At the r2SCAN+U level, BaCaCrF7 (P2/c) shows an other spins edge below the valence band top of 1.70 eV and an other spins edge above the conduction band bottom of 0.83 eV.